DFT results

| Crystal | Space group | Theory | net magnetic moment μ [μB per atom] |
|---|---|---|---|
| Sn₃BaO₄ | P6̄2c | hybrid DFT (HSE06) | 0.00 |
| ordered Ba₀.₂Sr₀.₈O | R3̄m | r²SCANh | 0.00 |